DFT results

r2SCAN run on LaCu2Sn2 (P4/nmm), (100) surface, 4.5 Å film (remark: doubtful) finished: density of states within about 0.2 eV of the Fermi energy = 0.280 states/eV per atom
r2SCAN run on (001)-oriented PdSe2 surface (Pa-3), 9.4 Å film finished: density of states within about 0.2 eV of the Fermi energy = 0.393 states/eV per atom
PBEsol run on FeSe (P4/nmm), two-dimensional structure, 3 layers (remark: doubtful) finished: density of states within about 0.2 eV of the Fermi energy = 0.743 states/eV per atom
PBEsol run on (111)-oriented Cd surface (Fm-3m), 12.6 Å film finished: density of states within about 0.2 eV of the Fermi energy = 0.356 states/eV per atom
revPBE run on Ga13C2, (0001)-oriented film, about 12 Å thick, with In for the outermost Ga finished: density of states within about 0.2 eV of the Fermi energy = 0.295 states/eV per atom
r2SCAN run on (001)-oriented Fe2MoB4 surface (Immm), 6.3 Å film finished: density of states within about 0.2 eV of the Fermi energy = 0.321 states/eV per atom, DOS spin polarization near E_F = -27.22 %, maximum local spin moment = 2.118 μ_B
PBEsol run on (11-20)-oriented ZrHfCN surface (R3m), 4.9 Å film finished: density of states within about 0.2 eV of the Fermi energy = 0.424 states/eV per atom
r²SCAN+rVV10 run on (10-10)-oriented C14 Co2Ta surface (P63/mmc), 4.1 Å film finished: density of states within about 0.2 eV of the Fermi energy = 1.071 states/eV per atom, DOS spin polarization near E_F = -18.34 %, maximum local spin moment = 1.710 μ_B